{"compound": "CuNi3", "space_group": "C2/m, no. 12", "method": "DFT (r2SCAN)", "calculated band gap Eg [eV]": 0.00}
{"compound": "Mg4NiPdAl2", "space_group": "P-6m2", "system": "1 + 1 superlattice", "method": "MACE-MPA-0 (machine-learned potential)", "V/N [Å^3/atom]": 17.5}
{"compound": "RhSnS", "space_group": "P21/c", "method": "DFT (PBEsol)", "remark": "doubtful: the gap is so narrow that the bands may be inverted", "hole effective mass mh* harmonically averaged over directions [mₑ]": 0.324}
{"compound": "GeO4Sn", "space_group": "I-4m2, no. 119", "system": "1 + 1 superlattice", "method": "PBE0@PBE", "calculated band gap Eg [eV]": 3.74}
{"compound": "Mg2Zn2SSe3", "space_group": "Fmm2", "system": "1 + 1 superlattice", "method": "hybrid DFT (HSE06)", "calculated band gap Eg [eV]": 3.04}
{"compound": "Sn2Ti3Zr3", "space_group": "P-6m2, no. 187", "system": "1 + 1 superlattice", "method": "DFT (PBEsol)", "reflectance at 589 nm [%]": 53.40, "index of refraction at 589 nm": 2.922, "extinction coefficient k at 589 nm": 3.114, "index of refraction at 193 nm": 1.467, "extinction coefficient k at 193 nm": 2.619}
{"compound": "HfSiTa", "space_group": "Pnma, no. 62", "method": "r²SCAN+rVV10", "density of states within about 0.4 eV of the Fermi energy [states/eV per atom]": 0.498}
{"compound": "V3Cr3Au2", "space_group": "R32", "system": "1 + 1 superlattice", "method": "DFT (r2SCAN)", "magnetic moment [Bohr magnetons per atom]": 0.43}
{"compound": "BrGeI", "space_group": "P3m1, no. 156", "system": "3 + 3 superlattice", "method": "hybrid DFT (HSE06)", "calculated band gap Eg [eV]": 2.00}
{"compound": "Pt2S2SeTe", "space_group": "P3m1, no. 156", "system": "2 + 2 superlattice", "method": "DFT-LDA", "calculated band gap Eg [eV]": 0.00}
{"compound": "FeHf3Se2Zr3", "space_group": "P31m, no. 157", "system": "2 + 2 superlattice", "method": "hybrid DFT (HSE06)", "density of states within about 0.4 eV of the Fermi energy [states/eV per atom]": 0.417}
{"compound": "B2AsP", "space_group": "P-4m2", "system": "1 + 1 superlattice", "method": "DFT (PBEsol)", "E_onset (α = 10 μm⁻¹) [eV]": 3.411, "reflectance at 589 nm [%]": 29.68, "index of refraction at 589 nm": 3.393, "extinction coefficient k at 589 nm": 0.029, "index of refraction at 193 nm": 2.383, "extinction coefficient k at 193 nm": 3.649}